First-principles data

formula; symmetry; case; method; calculated direct band gap [eV]
Hg2Zn3S4Se; Imm2; (010) surface, 4.0 Å film; PBEsol; 1.528
SnGeS4; P2/m, monoclinic; freestanding sheet, 2-layer-thick film; HSE06@PBE; 1.864